Simulation summary

monoclinic HfO2(-111), bare before 0.8 nm⁻² of HBr was added, recoil ejection of OH from the surface, one run with OH recoiling as a unit at an initial 7.527 eV along the outward normal, bound to the surface by 2 O–Hf bonds, its O starting 1.11 Å below the uppermost atom, 1.31 nm² supercell at 0 K by r2SCAN molecular dynamics -> E_kin,⊥(OH) at t = 69.89 fs 0.81 eV
chlorinated α-Al2O3(0001), with 5.1 terminal Cl and 5.1 bridging OH per nm², recoil ejection of OH from the surface, one run with OH recoiling as a unit at an initial 10.66 eV along the outward normal, bound to the surface by 3 O–Al bonds, its O starting 2.63 Å below the uppermost atom, 1.37 nm² supercell at 0 K by r2SCAN molecular dynamics -> E_kin,⊥(OH) at t = 4.97 fs 9.66 eV, E_kin,⊥(OH) at t = 10.11 fs 7.46 eV, E_kin,⊥(OH) at t = 16.09 fs 4.45 eV, E_kin,⊥(OH) at t = 24.46 fs 2.25 eV, E_kin,⊥(OH) at t = 36.46 fs 1.30 eV, E_kin,⊥(OH) at t = 49.96 fs 1.13 eV